PBEsol run on cubic Cr2 Mn1 V1 (space group F-43m, no. 216) finished: min. optical phonon freq. at Γ (imag. as negative) = 237.1 1/cm